First-principles data

MACE-MPA-0 (machine-learned potential) run on HfPdRuGa in No. 216, on the lattice of HfPdNiGa finished: bulk modulus = 209 GPa
optB88-vdW run on In₂Sb₂Se₃Te₃ in No. 10 finished: calculated VBM–CBM gap = 0.0 eV
DFT-PBEsol run on Al3B2P5 in I-4m2 finished: electron effective mass = 0.36 m_0
RPA@r²SCAN run on Ti₄CdSb in No. 187 finished: E_f = -0.2 eV/atom
DFT-PBEsol run on ScNiO3 in R3c finished: DOS within ~0.2 eV of E_F = 0.287 states/eV per atom, spin polarization near E_F = 8.20 %, G_Hill = 64.08 GPa, Young's modulus (Voigt–Reuss–Hill average) = 172.2 GPa, stiffness matrix element C11 = 305.9 GPa, stiffness matrix element C12 = 183.2 GPa
DFT-r2SCAN run on Ag5Ge in C2/m (remark: doubtful: it includes the strain energy of another functional's geometry) finished: E_f = 0.1 eV/atom
DFT-PBEsol run on Mg₃ZnSn₂Si₂O₁₂ in No. 1 finished: harmonic mean of the directional hole effective masses = 2.557 m_0
DFT-r2SCAN run on Ru₄CuAl₃ in No. 123 finished: DOS within ~0.4 eV of E_F = 0.905 states/eV per atom
PET-MAD-S 1.6 (machine-learned potential) run on In3BP4 in Imm2, -2.4% biaxial strain in the (001) plane finished: strain energy = 5.925 meV atom⁻¹, half-trace of the in-plane stress tensor (compression negative) = -1.784 GPa
PBE0 run on tetragonal perovskite strontium zirconate finished: calculated VBM–CBM gap = 6.0 eV
PET-MAD-S 1.6 (machine-learned potential) run on Cd5SSeTe3 in R3m finished: min. optical phonon freq. at Γ (imag. as negative) = 20.52 cm-1
DFT-HSE06 run on Ta3Nb3W4Mo4 in Amm2, Amm2 order with 67% unlike pairs (remark: doubtful: it includes the strain energy of another functional's geometry) finished: total-energy difference E − E(ordered Cmmm) = -0.052 meV atom⁻¹
DFT-PBEsol run on HfVMo₂N₄ in No. 156, -1% biaxial strain in the (0001) plane (remark: doubtful: the average over energy may be far from the value at the Fermi level itself, and can even change the other way) finished: DOS within ~0.2 eV of E_F = 0.436 states/eV per atom
HISS run on CrIr₂ in No. 63 finished: calculated VBM–CBM gap = 0.0 eV
DFT-r2SCAN run on LiMgCu₁₂Al₂ in No. 44, -0.8% biaxial strain in the (010) plane finished: calculated VBM–CBM gap = 0.0 eV
DFT-r2SCAN run on Ba₂SiTeSe₃ in No. 11 finished: a = 7.144 Å, lattice constant b = 7.159 Å, c-axis lattice parameter = 9.336 Å, calculated density = 4.878 g/cm³, avg. NN distance r_NN = 2.602 Å, conventional unit-cell parameter β = 107.9 degrees
rev-vdW-DF2 run on Se in C2221, -3% uniaxial strain along [010] finished: harmonic mean of the directional hole effective masses = 0.752 m_0, strain energy = 0.458 meV atom⁻¹, uniaxial normal stress (compression negative) = -0.162 GPa [experiment: unstrained Se (trigonal, P3121): hole mass 1.4 m_e (density-of-states)]
EAM (force field) run on CoPd₄Ni₂Cu in No. 99, -1% biaxial strain in the (001) plane finished: strain energy = 1.037 meV atom⁻¹, half-trace of the in-plane stress tensor (compression negative) = -1.293 GPa
DFT-r2SCAN run on Sr₃RuFe₂O₉ in No. 123 finished: calculated density = 5.848 g/cm³, avg. NN distance r_NN = 2.085 Å, a = 3.879 Å, c-axis lattice parameter = 11.69 Å, mean distance between the ruthenium site and the 6 closest atoms = 1.945 Å
DFT-r2SCAN run on V2RuIrRh8 in C2/m finished: DOS within ~0.4 eV of E_F = 0.886 states/eV per atom
DFT-r2SCAN run on Ge4SiC in P3m1, at 5 GPa finished: volumetric strain = -4.955 %
optB88-vdW run on Pd₆MnNiS₈ in No. 10 finished: magnetic moment = 0.2 Bohr magnetons per atom
DFT-HSE06 run on Ti5MnRh4 in P4/mmm finished: E_f = -0.7 eV/atom
DFT-PBEsol run on Mg₂Cd₂S₃Se in No. 166 finished: calculated density = 4.832 g/cm³, avg. NN distance r_NN = 2.662 Å, a = 3.787 Å, c-axis lattice parameter = 37.24 Å, mean distance between the cadmium site and the 6 closest atoms = 2.738 Å